With optB88-vdW//rev-vdW-DF2, we obtain for AlCpCl adsorbed on Al/Rh-terminated RhAl(110) (remark: the same calculation in rev-vdW-DF2 missed its lab check; some starts fell apart, so it may be short-lived) a formation energy (against Al(s), CH4(g), HCl(g) and H2(g)) of 2.18 eV.
With r²SCAN, we obtain for monoclinic (P21/c) Hf0.5Zr0.5O2 with Ga on 12.5% of the cation sites and Nb on 12.5% of the cation sites (stress-free, one quasi-random Hf12Zr12Ga4Nb4O64 cell) (remark: not checked against measurements) a mean optical permittivity of 4.85.
With PBEsol on rescaled r2SCAN geometries, we obtain for an unsupported 0.76-nm-thick nanosheet with (110) faces, made of copper (space group #225) (6 atomic layers, with 5.5 Cl atoms/nm² adsorbed in an ordered layer on the top face, 300 K, current along [1-10]) (remark: not checked against measurements) a ballistic conductance per width (Fermi level shifted by -0.2 eV) of 7.92 G₀/nm, a ballistic conductance per width (Fermi level shifted by -0.1 eV) of 7.51 G₀/nm, a ballistic conductance per width (Fermi level shifted by +0.1 eV) of 9.13 G₀/nm and a ballistic conductance per width (Fermi level shifted by +0.2 eV) of 9.35 G₀/nm.
Calculations on the gas-phase dissociative electron attachment e⁻ + SnH2(OMe)2 → SnH2(OMe) + OCH3⁻ with B2GP-PLYP-D3(BJ)//ωB97X-D3(BJ) (remark: not checked against measurements) yield a thermochemical threshold energy at 0 K of 1.87 eV.
Calculations on P21/c monoclinic HfO2 with 12.5% Gd and 6.25% Ge cation-site substitution and 3.12% compensating O-site vacancies (stress-free, one quasi-random Hf26Gd4Ge2O62 cell) with PBEsol (remark: not checked against measurements; a more distorted form of the stress-free monoclinic phase is lower) yield an energy relative to the polar Pca21 phase of -17.0 meV per formula unit.
Calculations on a surface Si atom (bonded to 3 O, and to O of the adsorbate; 3.1 Å below the adsorbate-free surface's top heavy atom) beside reacted MeCHO (inserted into a surface Si-O bond) on dehydrated a-SiO2 (strained, exposed Si sites, 1.4 free OH nm⁻²) (coverage 0.69 per nm²) with HSE06 ΔSCF on r2SCAN+rVV10 geometries (remark: its lab check passed, but had no case like this; one small patch, and a learned potential made the glass; the surface is metastable, as it has a lower form; other products may be lower) yield a core-level Si 2p3/2 binding energy (from the vacuum level of the adsorbate-free surface, calibrated to one measured line) of 108.74 eV and a core-level Si 2p3/2 binding-energy shift (relative to the substrate's own line) of -0.11 eV.
With r2SCAN-D4//ωB97X-D3(BJ), we obtain for the gas-phase reaction HfI4 + SiH3NHSiH3 → Hf(N(SiH3)2)I3 + HI (second reactant: a molecular model of an imide bridge; surface modeled: silicon nitride) (remark: not checked against measurements; the new group bends back onto the metal, which a surface may not allow) a reaction enthalpy at 298 K of 39.4 kJ/mol.
With ωB97M-V without VV10//ωB97X-D3(BJ), we obtain for gaseous Zn(Me-amd) (name: (N,N'-dimethylacetamidinato)zinc) a dipole moment of 2.43 D.
With CCSD(T)//PBE0-D3(BJ), we obtain for the gas-phase reaction InMeF2 → InMeF + F (remark: not checked against measurements) a bond dissociation enthalpy at 298 K of 463.3 kJ/mol.
Calculations on carbon at the oxygen position in tetragonal rutile tin(IV) oxide (charge -1, spin 1/2, about C2v symmetry, nucleus: O with 3 Sn at 2.04 to 2.11 Å, 3.0 Å from the atom with the most spin, mean of 4 alike) with r2SCAN on HSE06 geometries yield a quadrupole coupling eQVzz/h of ¹⁷O of 6.23 MHz and a net spin on the atom (in its Voronoi cell) of 0.007 electrons.
Calculations on the reaction SiH3(NiPr2) → SiH3* + NiPr2* (SiH3(NiPr2) = (diisopropylamino)silane) at a full inhibitor layer of butanethiol (bound by BuSH → C4H9S* + ½ H2; 5.7 per nm²) on clean (0001) surface of ruthenium (1.57 nm² cell, gas at 10 Pa) with transition-state theory on rev-vdW-DF2//r2SCAN+rVV10 (remark: not checked against measurements; from a constrained structure, not a true saddle; the inhibitors move aside, over an unknown barrier; with estimated vibrations) yield a log10 of the rate constant of the reaction from the adsorbed state in s⁻¹ (250 °C) of -42.3.
With harmonic transition-state theory on r2SCAN+rVV10//rev-vdW-DF2, we obtain for the decomposition of adsorbed Ta(CH3C(CH2)CH3)Br4 into adsorbed TaBr4 and adsorbed CH3C(CH2)CH3 on the Al-terminated (110) surface of Al3Ta (remark: the same calculation in rev-vdW-DF2 missed its lab check on barriers) a log10 of the forward rate constant in s⁻¹ (200 °C) of 6.6, a log10 of the forward rate constant in s⁻¹ (300 °C) of 7.7, a log10 of the forward rate constant in s⁻¹ (400 °C) of 8.5 and a log10 of the backward rate constant in s⁻¹ (300 °C, per site at unit coverages) of -1.2.
Calculations on the transition state of the gas-phase oxidative addition Pt(CH3)2(cod) + NH3 → PtH(CH3)2(NH2)(cod) (singlet path; cod: 1,5-cyclooctadiene) with ωB97X-D3(BJ) yield a magnitude of the imaginary frequency of 1051 cm-1 and a total Hirshfeld charge on the first reactant's atoms of 0.13 e.
Calculations on wurtzite GaN co-doped with Mg (33.3% of cation sites) and Ta (16.7% of cation sites) (stress-free, one quasi-random Ga24Mg16Ta8N48 cell) with PBEsol (remark: not checked against measurements) yield a static permittivity perpendicular to c (at fixed strain) of 11.13 and a static permittivity along c (at fixed strain) of 13.44.
With HSE06, we obtain for antimony at the gallium position in indium gallium zinc oxide (space group #10) (with its cations ordered, in its lowest form at each charge) (remark: not checked against measurements) a change in formation energy at a hydrostatic volume change of -1.5% (charge 0) of 206 meV, a change in formation energy at a hydrostatic volume change of +1.5% (charge 0) of -210 meV, a change in formation energy at -2% biaxial strain in the (001) plane (charge 0) of 159 meV, a change in formation energy at +2% biaxial strain in the (001) plane (charge 0) of -151 meV, a change in formation energy at -1% strain under uniaxial stress along [100] (charge 0) of -38 meV and a change in formation energy at +1% strain under uniaxial stress along [100] (charge 0) of 38 meV.
Calculations on an In atom (bonded to 6 O at 2.08 to 2.35 Å) (the lower in coupling of 2 such) in a-In-Ga-O (cation ratio In:Ga = 2:1) (defect-free, quenched sample 2) with r²SCAN (remark: such values missed their lab check, which had only other elements; a learned potential made the glass) yield a quadrupole coupling C_Q of ¹¹⁵In of 196 MHz and a field-gradient asymmetry η of 0.85.